{"formula": "gaseous OsF3⁺", "case": "triplet, cation of: osmium trifluoride", "xc": "ωB97X-D3(BJ)", "Os-F distance (center to ligand) [Å]": 1.762, "F-Os-F angle [degrees]": 120}
{"formula": "gaseous OsF2⁻", "case": "quartet, anion of: osmium difluoride", "xc": "ωB97X-D3(BJ)", "Os-F distance (center to ligand) [Å]": 1.931, "F-Os-F angle [degrees]": 180}